Calculated properties

At the RPBE on rev-vdW-DF2 geometries level, one V atom on free-standing monolayer 1H-TaS2 with two S vacancies, one in each face and as close as they can be (remark: not checked against measurements; assumes that the spin changes freely) shows an energy barrier for passing through the monolayer from the landing site of 2.31 eV. According to r²SCAN+rVV10, one Rh atom on free-standing monolayer 1H-MoS2 with two neighbouring empty S columns (remark: not checked against measurements; leaving the opening costs more) has an energy barrier for passing through the monolayer from the landing site of 1.50 eV. At the RPBE on r²SCAN+rVV10 geometries level, one W atom on free-standing pristine monolayer 1T-HfS2 (remark: not checked against measurements) shows an energy barrier for passing through the monolayer from the landing site of 2.26 eV. At the RPBE on r²SCAN+rVV10 geometries level, one Nb atom on free-standing monolayer h-BN with a four-atom hole (one N and its three neighbours) whose 6 rim atoms each carry one H (remark: not checked against measurements; a trap on the path costs more to leave; assumes that the spin changes freely) shows an energy barrier for passing through the monolayer from the landing site of 0.93 eV.